When Hg7Zr (Fm-3m) is calculated with r2SCAN, the theoretical density is 13.37 g cm⁻³, the atomisation energy per atom is 1.11 eV atom⁻¹ and the N(EF) is 0.45 per eV per atom.
We ran r2SCAN on AgLi2Sn (F-43m) and found that its theoretical density is 5.70 g cm⁻³, its signed distance to the hull of all other phases (positive above) is -28 meV/atom, its atomisation energy per atom is 2.69 eV atom⁻¹ and its N(EF) is 0.26 per eV per atom.
When Ac2AlO6Sc (Fm-3m) is calculated with r2SCAN+rVV10, the theoretical density is 8.31 g cm⁻³, the signed distance to the hull of all other phases (positive above) is 6 meV/atom and the atomisation energy per atom is 7.05 eV atom⁻¹.
When N7Nb5 (C2/m) is calculated with r2SCAN, the theoretical density is 6.60 g cm⁻³, the atomisation energy per atom is 6.59 eV atom⁻¹ and the N(EF) is 0.234 per eV per atom.